Simulation summary

When tetragonal CsPb2Br5 is calculated with r2SCAN shifted to the HSE06 gap + SOC, the RI at 589 nm (polarization ⊥ c) is 2.37 and the refractive index for 589 nm light polarised parallel to the c-axis is 2.25.
When monoclinic K3BeZr6Cl15 (potassium beryllium zirconium chloride) (space group C2/c) is calculated with r2SCAN+rVV10 shifted to the HSE06 gap, the refractive index n at 41° from [100] (λ = 589 nm) is 2.41, the index of refraction along b at a wavelength of 589 nm is 2.42 and the refractive index n for 589 nm light polarised at 39° to the c axis is 2.43.
We ran r2SCAN shifted to the HSE06 gap on KRhF6 (space group R-3m) and found that its RI at 589 nm (polarization ⊥ c) is 2.74 and its refractive index for 589 nm light polarised parallel to the c-axis is 2.50.
When triclinic FrHS2O7 (space group P-1) is calculated with r2SCAN shifted to the HSE06 gap, the refractive index n at 35° from [100] (λ = 589 nm) is 1.54, the refractive index n for 589 nm light polarised nearly perpendicular to (010) is 1.55 and the refractive index n for 589 nm light polarised at 22° to the c axis is 1.58.
When rhombohedral Na2LiIrCl6 (sodium lithium iridium chloride) (space group R3) is calculated with r2SCAN shifted to the HSE06 gap, the RI at 589 nm (polarization ⊥ c) is 1.79 and the refractive index for 589 nm light polarised parallel to the c-axis is 1.78.
When orthorhombic Sr2ErGaS5 (strontium erbium gallium sulfide) (space group Cmc2_1) is calculated with r2SCAN shifted to the HSE06 gap, the refractive index na at 589 nm is 2.39, the index of refraction along b at a wavelength of 589 nm is 2.32 and the refractive index for 589 nm light polarised parallel to the c-axis is 2.37.
We ran r2SCAN+rVV10 shifted to the HSE06 gap on monoclinic K2PuCl4F2 (space group C2/m) and found that its refractive index n for 589 nm light polarised at 45° to the c axis is 1.65, its refractive index n at 36° from [100] (λ = 589 nm) is 1.72 and its index of refraction along b at a wavelength of 589 nm is 1.78.
We ran r2SCAN+rVV10 shifted to the HSE06 gap on monoclinic USnF6 (uranium tin fluoride) (space group P2/c) and found that its index of refraction along b at a wavelength of 589 nm is 1.67, its refractive index at 589 nm nearly normal to the bc plane is 1.71 and its refractive index n for 589 nm light polarised at 3° to the c axis is 1.73.
We ran r2SCAN+rVV10 shifted to the HSE06 gap on K5AgO2Cl2 (space group Cmmm) and found that its refractive index na at 589 nm is 1.76, its index of refraction along b at a wavelength of 589 nm is 1.68 and its refractive index for 589 nm light polarised parallel to the c-axis is 1.68.
When α-zinc borate phosphate is calculated with r2SCAN shifted to the HSE06 gap, the index of refraction along b at a wavelength of 589 nm is 1.71, the refractive index at 589 nm for light polarized nearly perpendicular to the ab plane is 1.72 and the refractive index n at 6° from [100] (λ = 589 nm) is 1.73.
When orthorhombic CsLi2(NH2)3 (space group Cmcm) is calculated with r2SCAN+rVV10 shifted to the HSE06 gap, the refractive index na at 589 nm is 1.66, the index of refraction along b at a wavelength of 589 nm is 1.66 and the refractive index for 589 nm light polarised parallel to the c-axis is 1.74.
When hexagonal SrGaSbO (space group P6_3mc) is calculated with r2SCAN shifted to the HSE06 gap, the RI at 589 nm (polarization ⊥ c) is 4.03 and the refractive index for 589 nm light polarised parallel to the c-axis is 2.52.
We ran r2SCAN shifted to the HSE06 gap on orthorhombic dithallium dicadmium sulfate and found that its refractive index na at 589 nm is 1.79, its index of refraction along b at a wavelength of 589 nm is 1.78 and its refractive index for 589 nm light polarised parallel to the c-axis is 1.78. In experiments on Tl2Cd2(SO4)3 (P213), the refractive index is 1.73 (at 589 nm).
When monoclinic C8H7NO3S (space group P2_1/m) is calculated with r2SCAN+rVV10 shifted to the HSE06 gap, the index of refraction along b at a wavelength of 589 nm is 1.56, the refractive index n at 25° from [100] (λ = 589 nm) is 1.90 and the refractive index n for 589 nm light polarised at 12° to the c axis is 1.92.
We ran r2SCAN+rVV10 shifted to the HSE06 gap on tetragonal ordered Mg0.5Zn0.5Te (space group P-4m2) and found that its RI at 589 nm (polarization ⊥ c) is 2.69 and its refractive index for 589 nm light polarised parallel to the c-axis is 2.68.
When triclinic Rb3H2I3 (space group P-1) is calculated with r2SCAN+rVV10 shifted to the HSE06 gap, the refractive index n at 29° from [100] (λ = 589 nm) is 1.77, the refractive index n for 589 nm light polarised at 36° to the c axis is 1.78 and the n(589 nm) at 44° from the b axis is 1.80.
We ran r2SCAN shifted to the HSE06 gap on rhombohedral K2SrNb6F18 (potassium strontium niobium fluoride) (space group R-3) and found that its RI at 589 nm (polarization ⊥ c) is 3.27 and its refractive index for 589 nm light polarised parallel to the c-axis is 3.52.
We ran r2SCAN+rVV10 shifted to the HSE06 gap on monoclinic C12H28Cd3N30O2 (space group C2) and found that its index of refraction along b at a wavelength of 589 nm is 1.72, its refractive index at 589 nm nearly normal to the bc plane is 1.74 and its refractive index n for 589 nm light polarised at 7° to the c axis is 1.86.
We ran r2SCAN+rVV10 shifted to the HSE06 gap on triclinic ordered Rb0.5K0.5NpCl4 (space group P-1) and found that its refractive index n at 26° from [100] (λ = 589 nm) is 1.73, its refractive index n for 589 nm light polarised at 30° to the c axis is 1.76 and its n(589 nm) at 47° from the b axis is 1.77.
When EuI2 (space group P21/c) is calculated with r2SCAN+rVV10 shifted to the HSE06 gap, the refractive index n for 589 nm light polarised at 27° to the c axis is 2.01, the refractive index n at 35° from [100] (λ = 589 nm) is 2.02 and the index of refraction along b at a wavelength of 589 nm is 2.04.
When Hg2Cd2ZnTe5 (space group I-4m2) is calculated with r2SCAN+rVV10 shifted to the HSE06 gap, the RI at 589 nm (polarization ⊥ c) is 3.26 and the refractive index for 589 nm light polarised parallel to the c-axis is 3.35.
When monoclinic Cs2Bi2PuS6 (cesium bismuth plutonium sulfide) (space group C2/m) is calculated with r2SCAN+rVV10 shifted to the HSE06 gap, the refractive index along c* at a wavelength of 589 nm is 2.47, the index of refraction along b at a wavelength of 589 nm is 2.86 and the refractive index na at 589 nm is 2.86.
We ran r2SCAN shifted to the HSE06 gap on tetragonal Np(P2S6)2 (space group I4_1/a) and found that its RI at 589 nm (polarization ⊥ c) is 2.39 and its refractive index for 589 nm light polarised parallel to the c-axis is 2.69.
When orthorhombic tellurium(VI) oxide (space group Pnna) is calculated with r2SCAN shifted to the HSE06 gap, the refractive index na at 589 nm is 2.00, the index of refraction along b at a wavelength of 589 nm is 1.93 and the refractive index for 589 nm light polarised parallel to the c-axis is 1.97.
When CdInCrS4 (space group Imma) is calculated with r2SCAN shifted to the HSE06 gap, the refractive index na at 589 nm is 2.82, the index of refraction along b at a wavelength of 589 nm is 2.79 and the refractive index for 589 nm light polarised parallel to the c-axis is 2.81.
When triclinic C18H14Cl4N2O6 (space group P-1) is calculated with r2SCAN+rVV10 shifted to the HSE06 gap, the refractive index n at 53° from [100] (λ = 589 nm) is 1.59, the n(589 nm) at 14° from the b axis is 1.95 and the refractive index n for 589 nm light polarised at 42° to the c axis is 2.03.
When orthorhombic NbAsPCl13 (space group Cmc2_1) is calculated with r2SCAN+rVV10 shifted to the HSE06 gap, the refractive index na at 589 nm is 2.01, the index of refraction along b at a wavelength of 589 nm is 2.02 and the refractive index for 589 nm light polarised parallel to the c-axis is 2.01.
When monoclinic CaMnO2Br (space group C2/m) is calculated with r2SCAN+U shifted to the HSE06 gap, the refractive index n for 589 nm light polarised at 36° to the c axis is 1.87, the refractive index n at 23° from [100] (λ = 589 nm) is 2.07 and the index of refraction along b at a wavelength of 589 nm is 2.08.
We ran r2SCAN+U+rVV10 shifted to the HSE06 gap on trigonal HgMnTc2O8 (mercury manganese technetium oxide) (space group P-3m1) and found that its RI at 589 nm (polarization ⊥ c) is 3.22 and its refractive index for 589 nm light polarised parallel to the c-axis is 3.02.
We ran r2SCAN+U+rVV10 shifted to the HSE06 gap on trigonal LiBiMnBr6 (lithium bismuth manganese bromide) (space group P-31c) and found that its RI at 589 nm (polarization ⊥ c) is 2.24 and its refractive index for 589 nm light polarised parallel to the c-axis is 2.19.
We ran r2SCAN+rVV10 shifted to the HSE06 gap on C14H26NiO6 (space group P-1) and found that its refractive index n at 52° from [100] (λ = 589 nm) is 1.55, its n(589 nm) at 39° from the b axis is 1.69 and its refractive index n at 39° from [100] (λ = 589 nm) is 1.78.
We ran r2SCAN shifted to the HSE06 gap on monoclinic Y3ONS2 (space group C2/m) and found that its refractive index n for 589 nm light polarised at 36° to the c axis is 2.38, its refractive index n at 46° from [100] (λ = 589 nm) is 2.39 and its index of refraction along b at a wavelength of 589 nm is 2.41.